First-principles data

1. Ho4Zn5Ge6 (Cmc21): r2SCAN plasma frequency 1.34 eV, rms Fermi velocity 4.21 ×10⁵ m/s, resistivity times mean free path 125 ×10⁻¹⁶ Ω m², lowest plasma frequency 1.00 eV, highest plasma frequency 1.54 eV, resistivity times mean free path along best axis 98.6 ×10⁻¹⁶ Ω m²
2. Mg3Zr2In3 (Pmmm): r2SCAN plasma frequency 4.25 eV, rms Fermi velocity 6.49 ×10⁵ m/s, resistivity times mean free path 18.9 ×10⁻¹⁶ Ω m², lowest plasma frequency 4.07 eV, highest plasma frequency 4.40 eV, resistivity times mean free path along best axis 16.1 ×10⁻¹⁶ Ω m²
3. Ta3B2As (P63/mmc): r2SCAN plasma frequency 2.72 eV, rms Fermi velocity 4.56 ×10⁵ m/s, resistivity times mean free path 32.4 ×10⁻¹⁶ Ω m², lowest plasma frequency 2.19 eV, highest plasma frequency 3.55 eV, resistivity times mean free path along best axis 19.6 ×10⁻¹⁶ Ω m²
4. Ca3Ag2In (Cmmm): r2SCAN plasma frequency 4.29 eV, rms Fermi velocity 6.20 ×10⁵ m/s, resistivity times mean free path 18.2 ×10⁻¹⁶ Ω m², lowest plasma frequency 3.58 eV, highest plasma frequency 5.30 eV, resistivity times mean free path along best axis 12.8 ×10⁻¹⁶ Ω m²
5. CaY5Bi6 (C2/m): r²SCAN+rVV10 plasma frequency 2.73 eV, rms Fermi velocity 6.58 ×10⁵ m/s, resistivity times mean free path 45.2 ×10⁻¹⁶ Ω m², lowest plasma frequency 2.72 eV, highest plasma frequency 2.73 eV, resistivity times mean free path along best axis 45.1 ×10⁻¹⁶ Ω m²
6. Pd8Ge2Sb (C2/m): r2SCAN plasma frequency 4.68 eV, rms Fermi velocity 5.68 ×10⁵ m/s, resistivity times mean free path 13.9 ×10⁻¹⁶ Ω m², lowest plasma frequency 3.82 eV, highest plasma frequency 5.07 eV, resistivity times mean free path along best axis 12.4 ×10⁻¹⁶ Ω m²
7. Lu5Ni2In4 (Pbam): r2SCAN plasma frequency 3.23 eV, rms Fermi velocity 4.08 ×10⁵ m/s, resistivity times mean free path 21.1 ×10⁻¹⁶ Ω m², lowest plasma frequency 1.89 eV, highest plasma frequency 4.51 eV, resistivity times mean free path along best axis 12.3 ×10⁻¹⁶ Ω m²
8. Sr3Pt8Ag (R3m): r2SCAN plasma frequency 4.27 eV, rms Fermi velocity 4.85 ×10⁵ m/s, resistivity times mean free path 14.4 ×10⁻¹⁶ Ω m², lowest plasma frequency 4.23 eV, highest plasma frequency 4.34 eV, resistivity times mean free path along best axis 13.2 ×10⁻¹⁶ Ω m²
9. Nb2Pd9Au (P4/mmm): r2SCAN plasma frequency 2.97 eV, rms Fermi velocity 4.67 ×10⁵ m/s, resistivity times mean free path 29.4 ×10⁻¹⁶ Ω m², lowest plasma frequency 2.03 eV, highest plasma frequency 3.34 eV, resistivity times mean free path along best axis 23.2 ×10⁻¹⁶ Ω m²
10. SrIrZn2 (Cmcm): r2SCAN plasma frequency 4.24 eV, rms Fermi velocity 5.11 ×10⁵ m/s, resistivity times mean free path 15.9 ×10⁻¹⁶ Ω m², lowest plasma frequency 2.78 eV, highest plasma frequency 5.19 eV, resistivity times mean free path along best axis 11.7 ×10⁻¹⁶ Ω m²
11. UNi4Zn (F-43m): r2SCAN plasma frequency 1.19 eV, rms Fermi velocity 0.85 ×10⁵ m/s, resistivity times mean free path 37.7 ×10⁻¹⁶ Ω m²
12. TaVMo6 (Cmmm): r2SCAN plasma frequency 6.77 eV, rms Fermi velocity 7.90 ×10⁵ m/s, resistivity times mean free path 9.00 ×10⁻¹⁶ Ω m², lowest plasma frequency 6.59 eV, highest plasma frequency 6.96 eV, resistivity times mean free path along best axis 8.76 ×10⁻¹⁶ Ω m²
13. Hf5Si3N (P63/mcm): r2SCAN plasma frequency 2.80 eV, rms Fermi velocity 4.08 ×10⁵ m/s, resistivity times mean free path 26.6 ×10⁻¹⁶ Ω m², lowest plasma frequency 2.39 eV, highest plasma frequency 3.48 eV, resistivity times mean free path along best axis 18.2 ×10⁻¹⁶ Ω m²
14. V2AlN (P63/mmc): r2SCAN plasma frequency 2.59 eV, rms Fermi velocity 2.50 ×10⁵ m/s, resistivity times mean free path 20.1 ×10⁻¹⁶ Ω m², lowest plasma frequency 1.57 eV, highest plasma frequency 2.97 eV, resistivity times mean free path along best axis 15.9 ×10⁻¹⁶ Ω m²
15. Y2HfRh2 (P4/mbm): r2SCAN plasma frequency 3.15 eV, rms Fermi velocity 3.24 ×10⁵ m/s, resistivity times mean free path 17.8 ×10⁻¹⁶ Ω m², lowest plasma frequency 2.75 eV, highest plasma frequency 3.82 eV, resistivity times mean free path along best axis 11.0 ×10⁻¹⁶ Ω m²
16. La8IrSe4S3 (R-3m): r²SCAN+rVV10 plasma frequency 1.76 eV, rms Fermi velocity 2.41 ×10⁵ m/s, resistivity times mean free path 42.8 ×10⁻¹⁶ Ω m²